## In6AlSb7 in P1, neutral Sb vacancy (site 1 of 7), 28-atom cell
PBEsol results
mean outward NN displacement Δr around the defect: -0.299 Å
largest host-atom relaxation distance: 1.050 Å

## Al<sub>2</sub>Co<sub>3</sub>Ir<sub>2</sub>Ti in #115, neutral Co-site vacancy (V<sub>Co</sub>) (8-fold site), 32-atom simulation cell
r2SCAN results
mean outward NN displacement Δr around the defect: 0.041 Å
largest host-atom relaxation distance: 0.060 Å

## Bi<sub>4</sub>In<sub>5</sub>Sn<sub>2</sub> in #10, neutral antisite Bi on the In sublattice (Bi<sub>In</sub>) (site 2 of 3), 33-atom simulation cell
PBEsol results
mean outward NN displacement Δr around the defect: 0.036 Å
largest host-atom relaxation distance: 0.238 Å

## Hf4ZrCN4 in I4mm, neutral C vacancy, 50-atom cell
r2SCAN results
mean outward NN displacement Δr around the defect: 0.065 Å
largest host-atom relaxation distance: 0.117 Å

## Ba<sub>2</sub>S in #129, neutral Ba-site vacancy (V<sub>Ba</sub>) (5-fold site), 24-atom simulation cell
r2SCAN results
mean outward NN displacement Δr around the defect: 0.162 Å
largest host-atom relaxation distance: 0.362 Å

## Mg8Au3Bi2 in Cmmm, neutral Au vacancy (12-fold site), 26-atom cell
r2SCAN results
mean outward NN displacement Δr around the defect: -0.016 Å
largest host-atom relaxation distance: 0.125 Å

## GeMg<sub>2</sub>SiSr<sub>2</sub> in #99, neutral Mg-site vacancy (V<sub>Mg</sub>), 24-atom simulation cell
r2SCAN results
mean outward NN displacement Δr around the defect: 0.056 Å
largest host-atom relaxation distance: 0.123 Å

## Na<sub>3</sub>NbSe<sub>4</sub> in #217, neutral antisite Nb on the Na sublattice (Nb<sub>Na</sub>), 32-atom simulation cell
r2SCAN results
mean outward NN displacement Δr around the defect: -0.436 Å
largest host-atom relaxation distance: 0.510 Å

## Au<sub>3</sub>Ca<sub>3</sub>Mg<sub>2</sub> in #162, neutral Ca-site vacancy (V<sub>Ca</sub>), 48-atom simulation cell
r2SCAN results
mean outward NN displacement Δr around the defect: 0.005 Å
largest host-atom relaxation distance: 0.182 Å

## ordered Mg<sub>0.25</sub>Zn<sub>0.75</sub>O in #63, neutral O-site vacancy (V<sub>O</sub>) (site 1 of 2), 32-atom simulation cell
r2SCAN results
mean outward NN displacement Δr around the defect: -0.153 Å
largest host-atom relaxation distance: 0.257 Å

## Cu<sub>4</sub>ZnZr in #216, neutral Zn-site vacancy (V<sub>Zn</sub>), 24-atom simulation cell
r2SCAN results
mean outward NN displacement Δr around the defect: -0.023 Å
largest host-atom relaxation distance: 0.192 Å

## Al<sub>3</sub>Ga<sub>3</sub>In<sub>2</sub>N<sub>8</sub> in #8, neutral N-site vacancy (V<sub>N</sub>) (site 1 of 8), 32-atom simulation cell
r2SCAN results
mean outward NN displacement Δr around the defect: -0.044 Å
largest host-atom relaxation distance: 0.141 Å

## Si<sub>8</sub>Ti<sub>3</sub>W in #21, neutral Si-site vacancy (V<sub>Si</sub>) (next to 5 Si, 3 Ti and 2 W), 24-atom simulation cell
r2SCAN results
mean outward NN displacement Δr around the defect: -0.046 Å
largest host-atom relaxation distance: 0.230 Å

## CuPt in #141, neutral Cu-site vacancy (V<sub>Cu</sub>), 32-atom simulation cell
r2SCAN results
mean outward NN displacement Δr around the defect: -0.025 Å
largest host-atom relaxation distance: 0.048 Å

## InGa2AlAs4 in C2/m, neutral Al-on-Ga antisite, 32-atom cell
PBEsol results
mean outward NN displacement Δr around the defect: -0.034 Å
largest host-atom relaxation distance: 0.043 Å

## CdZn4Se4Te in Cm, neutral Se vacancy (site 1 of 4), 30-atom cell
r2SCAN results
mean outward NN displacement Δr around the defect: -0.046 Å
largest host-atom relaxation distance: 0.903 Å

## InNa<sub>3</sub>O<sub>8</sub>P<sub>2</sub> in #12, neutral Na-site vacancy (V<sub>Na</sub>) (6-fold site), 42-atom simulation cell
r2SCAN results
mean outward NN displacement Δr around the defect: 0.091 Å
largest host-atom relaxation distance: 0.234 Å

## SbSc<sub>4</sub>Te<sub>4</sub> in #12, neutral Te-site vacancy (V<sub>Te</sub>) (5-fold site), 27-atom simulation cell
r2SCAN results
mean outward NN displacement Δr around the defect: 0.057 Å
largest host-atom relaxation distance: 0.081 Å

## AsBa<sub>2</sub>GeN in #11, neutral As-site vacancy (V<sub>As</sub>), 40-atom simulation cell
r2SCAN results
mean outward NN displacement Δr around the defect: -0.249 Å
largest host-atom relaxation distance: 0.322 Å

## Ga<sub>4</sub>IrRu<sub>2</sub>Sr in #166, neutral Ir-site vacancy (V<sub>Ir</sub>), 32-atom simulation cell
r2SCAN results
mean outward NN displacement Δr around the defect: -0.113 Å
largest host-atom relaxation distance: 0.227 Å

## As<sub>4</sub>Ga<sub>8</sub>PSb<sub>3</sub> in #160, neutral antisite P on the Sb sublattice (P<sub>Sb</sub>) (site 1 of 3), 48-atom simulation cell
r2SCAN results
mean outward NN displacement Δr around the defect: -0.202 Å
largest host-atom relaxation distance: 0.204 Å

## ordered Hf<sub>0.5</sub>Ti<sub>0.5</sub>Si<sub>2</sub> in #22, neutral Hf-site vacancy (V<sub>Hf</sub>), 36-atom simulation cell
r2SCAN results
mean outward NN displacement Δr around the defect: -0.088 Å
largest host-atom relaxation distance: 0.220 Å

## InNi<sub>4</sub>Y in #216, neutral Ni-site vacancy (V<sub>Ni</sub>), 24-atom simulation cell
r2SCAN results
mean outward NN displacement Δr around the defect: 0.023 Å
largest host-atom relaxation distance: 0.052 Å

## Pt9ZnIn2 in P4/mmm, neutral In-on-Pt antisite (site 3 of 4), 24-atom cell
r2SCAN results
mean outward NN displacement Δr around the defect: -0.001 Å
largest host-atom relaxation distance: 0.031 Å

## tetragonal barium titanate, neutral O-site vacancy (V<sub>O</sub>) (next to 2 Ti), 30-atom simulation cell
PBEsol results
remark: doubtful: the cell, or its vacuum, may be too small for this result
mean outward NN displacement Δr around the defect: 0.097 Å
largest host-atom relaxation distance: 0.141 Å

## Ti6CoSe2 in P31m, neutral Ti vacancy (11-fold site), 27-atom cell
r2SCAN results
mean outward NN displacement Δr around the defect: -0.039 Å
largest host-atom relaxation distance: 0.117 Å

## Ti2FeCoSb2 in I-42d, neutral Ti vacancy, 24-atom cell
r2SCAN results
remark: doubtful
mean outward NN displacement Δr around the defect: -0.048 Å
largest host-atom relaxation distance: 0.148 Å

## AlC<sub>2</sub>Nb<sub>4</sub>P in #187, neutral antisite Al on the Nb sublattice (Al<sub>Nb</sub>) (site 1 of 2), 32-atom simulation cell
r2SCAN results
mean outward NN displacement Δr around the defect: -0.082 Å
largest host-atom relaxation distance: 0.082 Å

## Nb<sub>3</sub>Te<sub>5</sub> in #1, neutral Te-site vacancy (V<sub>Te</sub>) (site 7 of 10), 32-atom simulation cell
r2SCAN results
mean outward NN displacement Δr around the defect: -0.035 Å
largest host-atom relaxation distance: 0.149 Å

## CoCuMgO<sub>4</sub> in #74, neutral O-site vacancy (V<sub>O</sub>) (4-fold site), 28-atom simulation cell
r2SCAN results
mean outward NN displacement Δr around the defect: 0.054 Å
largest host-atom relaxation distance: 0.169 Å

## MoS<sub>2</sub>Te<sub>2</sub>W in #187, neutral antisite S on the Te sublattice (S<sub>Te</sub>), 24-atom simulation cell
rev-vdW-DF2 results
mean outward NN displacement Δr around the defect: -0.050 Å
largest host-atom relaxation distance: 0.053 Å

## Ta3NbC2N2 in P-6m2, neutral C vacancy, 32-atom cell
r2SCAN results
mean outward NN displacement Δr around the defect: 0.046 Å
largest host-atom relaxation distance: 0.050 Å